Compound; Space group; Method; Cohesive energy with spin-orbit coupling [eV/atom]
RbOsV2O8; P-1; DFT (r2SCAN); 5.50